Computed values

Task: estimate the GW (G0W0 from r²SCAN) result for rock-salt MgS.
Answer: calculated band gap 4.79 eV